* Sn2Pb2S3Se (space group R3m), shear strain of +5.4% between the [0001] and [1-100] directions: PET-MAD-S 1.6 (machine-learned potential) energy relative to the unstrained cell 8.130 meV/atom, shear stress 1.803 GPa